Calculated properties

[SevenNet-0 (machine-learned potential)] PbBiAsO5 [P-1, No. 2]: polycrystalline shear modulus in the Voigt-Reuss-Hill approximation = 17.20 GPa, aggregate Young's modulus Y (VRH) = 42.06 GPa, ν_H = 0.223, longitudinal wave speed c_L in a polycrystal = 2.652 km s⁻¹, isotropic aggregate V_S = 1.584 km s⁻¹, Debye temperature from elastic wave velocities = 201.8 K
[r2SCAN] VCr2CoRh4 [I4/mmm], at 1.5 GPa (remark: doubtful): magnetization M = 0.2 μB per atom
[HSE12s] Hf4TiMo [Amm2, No. 38], P = 8 GPa: volume per atom = 19 Å³ per atom
[PBEsol+DMFT] ZnTiO3 [R-3]: largest screened d-shell local moment in the paramagnetic phase = 0.022 Bohr magnetons, max. instantaneous d moment = 1.195 Bohr magnetons
[optPBE-vdW] PdNi3Ge2 [P3m1, No. 156]: density of electronic states g(E) within roughly 0.4 eV on either side of the Fermi level = 0.526 states/eV per atom
[RPA@r2SCAN] Ti5Zn2Al [I4/mmm, No. 139]: formation energy from the elements = -0.2 eV/atom
[rVV10] HfMo2Se8 [P-3m1] (remark: doubtful: the gap is so narrow that the bands may be inverted): m_e* = 0.58 m_e
[TASK] Pd12AuPb3 [P4/mmm, No. 123]: optical reflectivity at a wavelength of 589 nm = 62.94 %, refractive index n (λ = 589 nm) = 3.212, imaginary refractive index (589 nm) = 4.114, refractive index n (λ = 193 nm) = 1.186, imaginary refractive index (193 nm) = 1.759